NaTi2Cl6 (P-31m, no. 162)
functional: SevenNet-0 (machine-learned potential)
c44: 5.14 GPa
VRH Poisson's ratio: 0.405
longitudinal sound speed in the polycrystalline material: 2.966 km s⁻¹
transverse elastic wave velocity in the polycrystal: 1.187 km s⁻¹
Debye temperature ΘD from the average sound velocity: 138.2 K

Mn2Pd4InP (R-3m, no. 166)
functional: MACE-MPA-0 (machine-learned potential)
c44: 7.01 GPa
VRH Poisson's ratio: 0.443
longitudinal sound speed in the polycrystalline material: 4.122 km s⁻¹
transverse elastic wave velocity in the polycrystal: 1.316 km s⁻¹
Debye temperature ΘD from the average sound velocity: 178.6 K